Compound & Symmetry & Theory & Remark & Highest-frequency Γ mode without LO–TO splitting [1/cm] \\
\hline
NbTa3As4S4 & Pm & DFT (PBEsol) & without LO-TO splitting & 366 \\